Computed values

Within BLYP, Ba6Re2N6O (R-3) is found to have a density of states within about 0.4 eV of the Fermi level of 0.564 states/eV per atom and a largest spin moment on one atom of 0.000 μB.

Within HISS, monoclinic Sn3InZn4La4 (Pm) is found to have a density of states within about 0.4 eV of the Fermi level of 0.418 states/eV per atom.

InSb (Cmcm) (+1% biaxial strain in the (010) plane) was studied in GGA-PBEsol, where its density of states within about 0.4 eV of the Fermi level equals 0.385 states/eV per atom, its energy relative to the unstrained cell equals 1.690 meV/atom and its mean in-plane stress, positive in tension equals 1.001 GPa.

monoclinic Au5Mn2 (C2/m) (ferromagnetic) was studied in r²SCAN, where its density of states within about 0.4 eV of the Fermi level equals 0.302 states/eV per atom, its spin polarisation near the Fermi level equals -9.49 % and its largest spin moment on one atom equals 4.214 μB.